Computed values

Within r2SCAN+rVV10, ordered MoS1.5Se0.5 (P-6m2, No. 187) (remark: doubtful: it includes the strain energy of another functional's geometry) is found to have an energy of formation of -1.0 eV/atom.

cesium copper fluoride (Cs3CuF5) (P4/mbm, No. 127) was studied in DFT (PBEsol) (remark: doubtful: it includes the strain energy of another functional's geometry), where its energy of formation equals -2.3 eV/atom.

Li2AgHF2 (P-3m1, No. 164) (-1.5% biaxial strain in the (0001) plane) was studied in SevenNet-l3i5 (machine-learned potential), where its volume equals 11 Å³/atom.

Within MACE-MPA-0 (machine-learned potential), Pb2TiNbO6 (Pmm2) is found to have an energy of formation of -2.3 eV/atom.